Simulation summary

r²SCAN predicts that chalcopyrite Ga0.5Al0.5N has a refractive indices for light polarised (across c) of 2.195 and a refractive indices for light polarised (along c) of 2.194.
r²SCAN gives Al2CS (P-4m2) a refractive indices for light polarised (across c) of 2.492 and a refractive indices for light polarised (along c) of 2.542.
r²SCAN gives YAl3N4 (Cm) a refractive indices for light polarised (at θ = 66° from z and φ = 180° from x) of 2.204, a refractive indices for light polarised (along b) of 2.253 and a refractive indices for light polarised (at θ = 24° from z and φ = 0° from x) of 2.278.
r²SCAN predicts that MgBeSe2 (I-42d) has a refractive indices for light polarised (across c) of 2.226 and a refractive indices for light polarised (along c) of 2.219.
r²SCAN gives ordered BeTe0.75Se0.25 (P-4m2) a refractive indices for light polarised (across c) of 2.571 and a refractive indices for light polarised (along c) of 2.570.
r²SCAN gives ordered Sc0.25Al0.75N (Cm) a refractive indices for light polarised (at θ = 47° from z and φ = 180° from x) of 2.178, a refractive indices for light polarised (along b) of 2.192 and a refractive indices for light polarised (at θ = 43° from z and φ = 0° from x) of 2.230.
r²SCAN predicts that La2AgCuO2S2 (P-4m2) has a refractive indices for light polarised (across c) of 2.569.